DFT results

[vdW-DF-cx] Hg3Zn2Se2Te3 [Cm], neutral Te vacancy (site 3 of 3), 30-atom cell, from the pure elements (remark: doubtful: it includes the strain energy of another functional's geometry): ΔE_f = 1.75 eV
[BEEF-vdW] ordered Ta0.8Nb0.2C, (001) slab, roughly 9 Å in thickness, outermost Ta sites occupied by V: work function = 4.30 eV
[r2SCAN] yttrium aluminum sulfide (Y3Al2S6) [C2/m]: electronic DOS in a window of about ±0.4 eV centered on the Fermi energy = 0.473 states/eV per atom, E_mix (ref. Al5S6 and Y5S6, both C2/m) = 121.3 meV per atom
[HSE06] Hf-Ru-Ni compound Hf5Ru4Ni [P4/mmm]: calculated band-gap energy = 0.00 eV
[r2SCAN+SOC] Sc-Ag-Zn-Ga compound Sc4Ag2ZnGa [R-3m], (11-20) slab, 11.8 Å thick film: electronic DOS in a window of about ±0.2 eV centered on the Fermi energy = 0.797 states/eV per atom
[PBEsol] Hf2Ni [I4/mcm], (100) surface, 9.5 Å film: work function = 3.37 eV
[PBEsol] Fe-Co-Ni-Au compound FeCoNiAu3 [Pm]: cell volume per atom = 14.0 Å³ per atom
[HSE06] Ti-Ru-Zn compound Ti5Ru6Zn [C2/m]: electronic DOS in a window of about ±0.4 eV centered on the Fermi energy = 0.367 states/eV per atom
[SevenNet-0 (machine-learned potential)] Zr3Ni4Bi2Sb2 [I-42m]: bulk modulus K = 107 GPa
[TM] lanthanum cobalt palladium phosphide (LaCoPdP2) [P4/nmm]: electronic DOS in a window of about ±0.2 eV centered on the Fermi energy = 0.414 states/eV per atom
[PBEsol] VCo8 [I4/mmm], (110) surface, 10.4 Å film (remark: doubtful): calculated band-gap energy = 0.00 eV
[PBEsol] gold gallium antimonide (Au8Ga2Sb) [C2/m]: electronic DOS in a window of about ±0.4 eV centered on the Fermi energy = 0.296 states/eV per atom
[HSE12] GeTe2 (110) surface [I-42d], 10.3 Å thick film: calculated band-gap energy = 1.02 eV; vs experiment: GeTe2 (phase not stated): optical gap 0.7 eV (film, crystallised by annealing at 200 C, 100 nm thick, Tauc plot)
[MN15-L] Hf3Ge2 [P4/mbm], Co substituting for Hf (6-fold site), 16.7% Co: electronic DOS in a window of about ±0.4 eV centered on the Fermi energy = 0.547 states/eV per atom
[r2SCAN+D4] K2MgH3F [Immm]: cell volume per atom = 15.3 Å³ per atom
[PBEsol] iron cobalt silicide (Fe4CoSi), (101) slab, ca. 11 Å thick, in the ordered crystal's own setting, outermost Fe sites occupied by Os: electronic DOS in a window of about ±0.2 eV centered on the Fermi energy = 1.034 states/eV per atom, electron spin polarization in an energy window around E_F = 6.96 %, maximum site-projected spin moment = 2.666 μ_B